DFT results

Sr4Ce4O11(O2) (Pm) was studied in r2SCAN, where its self-trapped hole level depth equals 1.93 eV and its energy gain upon hole self-trapping equals 0.78 eV.
Within r2SCAN+rVV10, BN2S2OF7 (P21/m) is found to have a self-trapped hole level depth of 3.17 eV and an energy gain upon hole self-trapping of 1.34 eV.
Within r2SCAN, calcium gallate (P21/c, no. 14) is found to have a self-trapped hole level depth of 2.87 eV and an energy gain upon hole self-trapping of 1.22 eV.
Ca2ZnO3 (Cmc21, no. 36) was studied in r2SCAN, where its self-trapped hole level depth equals 1.32 eV and its energy gain upon hole self-trapping equals 0.57 eV.
Within r2SCAN+rVV10, Zn8(NH2)3(OH)2F11 (Pm, no. 6) is found to have a self-trapped hole level depth of 1.88 eV and an energy gain upon hole self-trapping of 0.82 eV.
Sr2Si3O8 (P21, no. 4) was studied in r2SCAN, where its self-trapped hole level depth equals 2.88 eV, its energy gain upon hole self-trapping equals 1.26 eV and its STH level depth on oxygen equals 2.88 eV.
K6Si2H5S4F (P1) was studied in r2SCAN, where its self-trapped hole level depth equals 3.47 eV and its energy gain upon hole self-trapping equals 1.18 eV.
Within r2SCAN, Li2La8Si6O24(O2) (P3) is found to have a self-trapped hole level depth of 2.83 eV and an energy gain upon hole self-trapping of 1.39 eV.
AgInZrF8 (P-1) was studied in r2SCAN, where its self-trapped hole level depth equals 2.62 eV and its energy gain upon hole self-trapping equals 1.26 eV.
Within r2SCAN+rVV10, phosphorus(V) fluoride (P63/mmc, no. 194) is found to have a self-trapped hole level depth of 5.67 eV and an energy gain upon hole self-trapping of 1.92 eV.
Ge3F8 (P21/c, no. 14) was studied in r2SCAN+rVV10, where its self-trapped hole level depth equals 3.49 eV, its energy gain upon hole self-trapping equals 1.50 eV and its activation energy for hole hopping equals 0.56 eV.
SrGa2(SeO3)4 (P-1, no. 2) was studied in r2SCAN, where its self-trapped hole level depth equals 1.99 eV and its energy gain upon hole self-trapping equals 0.81 eV.
Mg3Zn12AlOF31 (P1) was studied in r2SCAN+rVV10, where its self-trapped hole level depth equals 3.17 eV and its energy gain upon hole self-trapping equals 1.54 eV.
monoclinic GaAlO3 (C2/m) was studied in r2SCAN, where its self-trapped hole level depth equals 1.91 eV and its energy gain upon hole self-trapping equals 0.63 eV.
Within r2SCAN, Ge11Si5O32 (Cmmm, no. 65) is found to have a self-trapped hole level depth of 0.79 eV and an energy gain upon hole self-trapping of 0.20 eV.
Within r2SCAN, β-Ga2O3 (C2/m) is found to have a self-trapped hole level depth of 1.84 eV, an energy gain upon hole self-trapping of 0.68 eV and a STH level depth on oxygen of 1.84 eV.